Computed values

Crystal, Case, Functional, Remark, Result
an O vacancy with added 2 H near the interface of amorphous SiO2 on amorphous InGaZnO4, 0.7 Å into the amorphous InGaZnO4 from interface 2, HSE06, one site in one model; a lower structure may be missing; the passivant doesn't stay bonded at the defect; includes a wider rearrangement of the stack; an unsure charge correction; its depth differs with its charge; not checked against measurements, "E_b relative to 2 free H atoms (positive if bound), E_F at the VBM of a-InGaZnO4 10.75 eV; total energy gain from adding 2 free H atoms, with the Fermi level in the middle of the gap of amorphous InGaZnO4 8.12 eV; binding energy of 2 H relative to free atoms (positive = bound), with the Fermi level at the conduction band minimum of amorphous InGaZnO4 5.50 eV"
V_O–2H complex near the interface of a-Al2O3 on a-InGaZnO4, "in the amorphous InGaZnO4, 0.2 Å away from interface 1", HSE06, one site in one model; a lower structure may be missing; not checked against measurements, "E_b relative to 2 free H atoms (positive if bound), at fixed charge q = +2 5.32 eV; binding energy of 2 H relative to free atoms (positive = bound), with the Fermi level at the conduction band minimum of amorphous InGaZnO4 5.32 eV"